Ia-3 Y2O3(110) on Im-3m W(110) was studied in r2SCAN+rVV10 (remark: this method missed its lab check), where its film material's bulk static relative permittivity normal to the interface equals 12.5 and its bulk ε_∞ of the film material along the surface normal equals 3.78.